Simulation summary

Bi4O7 (P-1, #2) was studied in r²SCANh, where its ε_∞ equals 5.59, its frequency of the lowest Γ-point optical mode equals 51 cm-1 and its highest Γ-point phonon frequency including LO–TO splitting equals 678 cm-1. Ge2HfO6 (P4_2/mnm, #136) was studied in DFT-HSE06, where its net spin moment equals 0.00 Bohr magnetons per atom.